PBEsol on r2SCAN+rVV10 geometries predicts that an unsupported (101) nanosheet comprising 6 cationic layers of t-ZrO$_2$ (P42/nmc) (indexed on a 3.6 × 3.6 × 5.2 Å cell, with 2 H2O taken up on each face, doped with 1 La for Zr and 1 interstitial H per 45 Å² cell, dopants in the middle layers) (remark: not checked against measurements) has a solution energy (taking up hexagonal La2O3 and H2O and giving off monoclinic ZrO2) of 0.078 eV per La.